Computed values

1. bare rutile TiO2(110), recoil ejection of Ti from the surface, kick along the outward normal to the Ti atom, which has 5 Ti-O bonds to the surface and lies 1.44 Å below the highest atom, 1.15 nm² cell at 0 K: r2SCAN molecular dynamics (remark: not checked against measurements; the free atom's calculated spin isn't the real one's) estimated kinetic energy remaining in the outward motion of Ti once free of the surface, given a recoil of 27.24 eV 0.84 eV, estimated kinetic energy remaining in the outward motion of Ti once free of the surface, given a recoil of 29.53 eV 3.88 eV